Calculated properties

Crystal, Space group, Method, Result
intermetallic Ti₂PtCu, "I4/mmm, no. 139", r2SCAN meta-GGA, bare Drude plasma energy 5.18 eV; first (lowest) plasmon energy 13.26 eV; plasmonic FOM (−Re ε/Im ε) at 633 nm 0.40; solar absorptance at zero transmittance 37 %; fraction of daylight transmitted by a 10-nm-thick film 31 %; energy width ΔE of the hyperbolic window 0.00 eV
intermetallic CuAg₂ZnGa, "Imm2, no. 44", r2SCAN meta-GGA, bare Drude plasma energy 7.35 eV; unscreened plasma energy (minimum over polarisation directions) 6.94 eV; first (lowest) plasmon energy 11.02 eV; plasmonic FOM (−Re ε/Im ε) at 633 nm 0.95; solar absorptance at zero transmittance 26 %; fraction of daylight transmitted by a 10-nm-thick film 25 %
Al₂C (aluminum carbide), "P3̄m1, no. 164", r2SCAN meta-GGA, bare Drude plasma energy 4.38 eV; unscreened plasma energy (minimum over polarisation directions) 4.25 eV; solar absorptance at zero transmittance 55 %; fraction of daylight transmitted by a 10-nm-thick film 34 %; energy width ΔE of the hyperbolic window 0.00 eV; absorptive part ε_2 of the interband dielectric function averaged from 800 to 2500 nm 9.8
intermetallic MgNiIn₃, "P2₁/m, no. 11", r2SCAN meta-GGA, bare Drude plasma energy 5.04 eV; unscreened plasma energy (minimum over polarisation directions) 4.27 eV; first (lowest) plasmon energy 12.15 eV; plasmonic FOM (−Re ε/Im ε) at 633 nm 0.52; solar absorptance at zero transmittance 30 %; fraction of daylight transmitted by a 10-nm-thick film 17 %
Sc2Ni6Si, P-3m1, r2SCAN meta-GGA, bare Drude plasma energy 3.64 eV; unscreened plasma energy (minimum over polarisation directions) 2.97 eV; first (lowest) plasmon energy 14.24 eV; plasmonic FOM (−Re ε/Im ε) at 633 nm 0.26; solar absorptance at zero transmittance 37 %; fraction of daylight transmitted by a 10-nm-thick film 21 %
Cu₇Cd₄As (copper cadmium arsenide), "Pnnm, no. 58", r2SCAN meta-GGA, bare Drude plasma energy 4.26 eV; unscreened plasma energy (minimum over polarisation directions) 4.04 eV; first (lowest) plasmon energy 10.89 eV; plasmonic FOM (−Re ε/Im ε) at 633 nm 0.55; solar absorptance at zero transmittance 31 %; fraction of daylight transmitted by a 10-nm-thick film 21 %
intermetallic Fe₅Rh₂Pt, "I4/mmm, no. 139", r2SCAN meta-GGA, bare Drude plasma energy 5.25 eV; plasmonic FOM (−Re ε/Im ε) at 633 nm 0.05; solar absorptance at zero transmittance 37 %; fraction of daylight transmitted by a 10-nm-thick film 21 %; energy width ΔE of the hyperbolic window 0.00 eV; absorptive part ε_2 of the interband dielectric function averaged from 800 to 2500 nm 40
intermetallic Mn₄Co₃Ru, "Pmmm, no. 47", r2SCAN meta-GGA, bare Drude plasma energy 3.82 eV; unscreened plasma energy (minimum over polarisation directions) 3.19 eV; solar absorptance at zero transmittance 41 %; fraction of daylight transmitted by a 10-nm-thick film 21 %; energy width ΔE of the hyperbolic window 0.00 eV; absorptive part ε_2 of the interband dielectric function averaged from 800 to 2500 nm 43